Calculated properties

compound  case  theory  remark  mean defect-induced phonon scattering rate at 1 THz [ns⁻¹]
β-gallium(III) oxide  substitutional Ce on the Ga site (Ce_{Ga}), octahedral Ga site, charge +1, no free-carrier scattering, 1e20 defects/cm³  PBEsol (partly with r2SCAN force constants) + T-matrix and Boltzmann transport  the same calculation in r2SCAN missed its lab check on dopants that give free carriers; the defect's scattering is probably a little low; the longest shear waves are probably too slow  1.6